At the DFT-r2SCAN level, the Co-substituted Σ5 (210)[001] STGB (Al site) of CsCl-type NiAl (2.73 solute atoms/nm²) (remark: the functionals differ on the solute's moment) shows a magnetic moment of the Co solute of 1.77 μB. At the DFT (LDA) level, Co at the Σ9 (221)[1-10] symmetric tilt grain boundary in fcc Ir (substituting for Ir, 1.13 solute atoms per nm²) shows a magnetic moment of the Co solute of 1.31 μB. According to DFT-r2SCAN, Co at the Si site of the Σ9 (221) symmetric tilt grain boundary about [1-10] in fluorite CoSi2 (2.36 solute atoms/nm²) (remark: a lower, rearranged form isn't counted; the functionals differ on the solute's moment) has a magnetic moment of the Co solute of 0.53 μB.